1. Ge–O scission reaction between H₃PO₄ and a water-solvated germanium silicate cluster (GeF₃-OSi(OH)₃), associative alternative to the lowest reaction path identified, at 1 M etchant with 3 more explicit waters: r2SCAN-D4/SMD//B3LYP-D4 (remark: this method missed its lab check; rough, as a constrained structure stands in for a saddle) Gibbs energy barrier at 25 °C (largest rise from the reactants or any minimum reached first) 54.5 kJ/mol
2. CH₃C(CH₃)C(CH₃)CH₃ adsorbed on the Al/Ru termination of RuAl(110): rev-vdW-DF2 shortest bond from adsorbate C to surface Ru 2.27 Å, longest C-C bond length within the adsorbate 1.52 Å
3. amorphous indium zinc oxide with an atomic In:Zn ratio of 1:1, O atom (bonded to 2 In and 2 Zn at 1.98 to 2.31 Å), quenched sample no. 5, free of defects: LAK on r2SCAN geometries (remark: such values missed their lab check; a learned potential made the glass) quadrupole coupling C_Q of ¹⁷O 1.54 MHz
4. amorphous 2:3:1 indium-gallium-zinc oxide, In atom (neighbours O at 2.16, 2.17, 2.18, 2.20, 2.22 and 2.28 Å; nearest metal Ga at 3.24 Å; 5.4 Å from the defect) at an O vacancy holding one H (charge 0; as H on metal; the missing O was bonded to 2 In and 2 Ga; nearest metals Ga at 2.0 Å, Ga at 2.0 Å, In at 2.5 Å, In at 2.5 Å and In at 3.5 Å): LAK on r2SCAN geometries (remark: not checked against measurements; a learned potential made the glass; the isotropic part lacks core polarization; this form is never the stable one in HSE06) isotropic ¹¹⁵In hyperfine coupling 87.0 MHz, principal ¹¹⁵In hyperfine value (smallest in size) 84.0 MHz, principal ¹¹⁵In hyperfine value (middle in size) 84.0 MHz, principal ¹¹⁵In hyperfine value (largest in size) 94.0 MHz
5. α-cristobalite SiO₂(101) with 4.9 single silanols per nm² after addition of 0.6 HF per nm², recoil ejection of SiF from the surface, single trajectory, recoil energy 27.94 eV, whole SiF group kicked along the outward surface normal, 3 Si–O bonds to the surface, group's Si atom 3.13 Å below the topmost atom, 1.63 nm² cell, 0 K: r2SCAN molecular dynamics kinetic energy of the SiF along the normal (at 52.11 fs) 4.66 eV, kinetic energy of the SiF along the normal (at 64.11 fs) 3.46 eV, kinetic energy of the SiF along the normal (at 79.04 fs) 2.68 eV, kinetic energy of the SiF along the normal (at 93.93 fs) 2.20 eV, kinetic energy of the SiF along the normal (at 111.93 fs) 1.91 eV
6. Pd(100) surface carrying 0.8 adsorbed chlorine atoms per nm², with no termination before adsorption, in-plane supercell area: 1.21 nm2: r2SCAN+rVV10 (remark: its electronic state is in doubt; r2SCAN+rVV10's magnetism here may be an artefact) number of broken back bonds in the cell 0
7. NbN [P-6m2], interstitial C, most stable site, C takes a site of N and pushes that atom out, C next to 1 N, host N displaced off the lattice sites, C taken from diamond: DFT-r2SCAN (remark: not checked against measurements) solution energy (without zero-point energy) 5.19 eV
8. Rh(100) surface carrying 3.5 adsorbed iodine atoms per nm², with no termination before adsorption, in-plane supercell area: 1.15 nm2: r2SCAN+rVV10 (remark: its electronic state is in doubt; r2SCAN+rVV10's magnetism here may be an artefact) number of broken back bonds in the cell 0
9. hydroxyl-covered α-Al₂O₃(11̄02) with terminal OH at 4.1/nm² and bridge-bonded OH at 4.1/nm², band of the rock of CH3 bonded to Si (the highest in wavenumber of 3 such; 3 modes per cell) at the reacting site after the step O-H* + SiMe3(NMe2) → O-SiMe3* + HNMe2, slab model with a cell area of 1.2 nm²: r2SCAN+rVV10 (remark: the product may have lower forms) share of the named motion in the band 78 %
10. ferroelectric orthorhombic HfO₂, defect pair of a scandium dopant on a hafnium site and a zirconium dopant on a hafnium site (Sc_Hf–Zr_Hf), charge 0, spin 1/2, about C1 symmetry, nucleus: Hf with 7 O at 2.03 to 2.24 Å, 2.24 Å from the atom with the most spin: DFT-HSE06 (remark: the electron may be partly the host's own) net spin on the atom (in its Voronoi cell) -0.010 electrons, net p spin on the atom (in its PAW sphere) -0.001 electrons, net d spin on the atom (in its PAW sphere) -0.010 electrons
11. excess Ir atom in non-crystalline Hf₂Si₂O₅N₂, charge state 0, averaged over cells: PBEsol on r2SCAN geometries (remark: not checked against measurements; a learned potential made the glass) barrier to migrate 10 Å from its lowest site 2.81 eV
12. amorphous 3:1:1 indium-gallium-zinc oxide, In atom (bonded to 6 O at 2.10 to 2.45 Å), quenched sample no. 6, free of defects: LAK on r2SCAN geometries (remark: such values missed their lab check, which had only other elements; a learned potential made the glass) quadrupole coupling C_Q of ¹¹⁵In -140 MHz
13. bare AlN(10-10), reaction Ti(NMe2)4 → Ti(NMe2)3* + NMe2* (dissociative adsorption), 0.93 nm² cell: r2SCAN+rVV10 (remark: crowded by its periodic images) Bader charge of the reacting Al atom at the transition state 2.46 e, Bader charge of the reacting Ti atom at the transition state 2.08 e
14. aqueous equilibrium [Ce(H2O)8]³⁺ + CH3O3S⁻ ⇌ [Ce(CH3O3S)(H2O)8]²⁺, ligand, in any protonation state: methanesulfonate: PBE0-D3(BJ)/SMD//B3LYP-D4 with no outer waters (remark: the same calculation in ωB97M-V/SMD missed its lab check; the method's mean absolute error on like measurements is 10.0 log units) log10 of the binding constant at 25 °C 1.1
15. the reaction Al(CH3)3* → Al(CH3)2* + CH3* on Al-terminated γ-TiAl(110) precovered with 17.5 F per nm², 1.37 nm² cell: optB88-vdW//rev-vdW-DF2 (remark: the same calculation in rev-vdW-DF2 missed its lab check on clean surfaces' barriers; the layer has a lower arrangement that the search missed; the barrier may be too high, as the path starts above the reactants' lowest state; the surface itself rearranges; the search may have missed a lower arrangement of the layer; may include a further rebuilding of the surface; any barrier to entering the layer is left out) energy of the transition state relative to the gas-phase reactant -0.37 eV
16. fluorinated β-Ga₂O₃(010), θ(F) = 11.6 nm⁻², ligand transfer F* + SiF3Cl → Cl* + SiF4, which hands Cl to a top Ga atom (originally bonded to 3 F and 2 O), in-plane supercell area: 1.37 nm2: RPBE//r2SCAN+rVV10 (remark: not checked against measurements; the surface is metastable, as it has a lower form) adsorption energy before reaction (negative if bound) 0.44 eV, reaction energy (from the separated reactants to the adsorbed products, before desorption) 0.72 eV